compound	symmetry	case	theory	remark	result
SiC	P3m1	Ni substituting for Si (site 5 of 5), 1 in 35	r2SCAN+rVV10	-	total spin magnetic moment of the cell 2 μB; maximum spin magnetic moment on a single atom 1.030 μB
beta-Ni2P2O7	-	neutral oxygen-site vacancy (site 2 of 3), 33-atom cell	N12	not the ground state	total spin magnetic moment of the cell 12 μB; maximum spin magnetic moment on a single atom 1.590 μB
CuSiF6	P-1	neutral interstitial fluorine, 32-atom cell	SOGGA	-	total spin magnetic moment of the cell 5 μB; maximum spin magnetic moment on a single atom 0.943 μB
RuSn intermetallic	Pm-3m	neutral hydrogen interstitial defect, 32-atom cell	revTPSS	doubtful	total spin magnetic moment of the cell 0.005 μB; maximum spin magnetic moment on a single atom 0.003 μB
In6Ga2PtO8	Fm-3m	Co substituting for In, 1 in 12	DFT (PBEsol)	-	total spin magnetic moment of the cell 3.998 μB; maximum spin magnetic moment on a single atom 2.633 μB
SrNi4O8	R-3m	N substituting for Ni (site 1 of 2), 6.25% N	HSE06 hybrid DFT	-	total spin magnetic moment of the cell 7 μB
SnI2O6F2	P21	neutral fluorine-site vacancy (site 2 of 2), 44-atom cell	SOGGA	-	total spin magnetic moment of the cell 1.001 μB; maximum spin magnetic moment on a single atom 0.310 μB
PtNi3O6	R3	Pd substituting for Ni (site 3 of 3), 1 in 12	r2SCAN meta-GGA	-	total spin magnetic moment of the cell 0.000 μB; maximum spin magnetic moment on a single atom 1.662 μB
CuSiO3	Pmma	Mo substituting for Si, 1 in 8	r2SCAN+rVV10	not the ground state; doubtful	total spin magnetic moment of the cell 7.948 μB; maximum spin magnetic moment on a single atom 0.717 μB
rock salt AgCl	Fm-3m	cobalt on the silver site, 1 in 16	r2SCAN+rVV10	-	total spin magnetic moment of the cell 2.074 μB; maximum spin magnetic moment on a single atom 1.962 μB
Ba3HfTi2O9 (barium hafnium titanium oxide)	P-3m1	antimony on the titanium site, 1 in 6	r2SCAN meta-GGA	-	total spin magnetic moment of the cell 1 μB; maximum spin magnetic moment on a single atom 0.184 μB
LiLa2FeO6 (lithium lanthanum iron oxide)	R-3	sulfur on the oxygen site, 1 in 24	PBEsol+U	not the ground state	total spin magnetic moment of the cell 12 μB; maximum spin magnetic moment on a single atom 2.845 μB